r²SCAN+SOC gives AlCZr2 MAX phase [P6_3/mmc, No. 194] a volume of 17.4 Å³ per atom.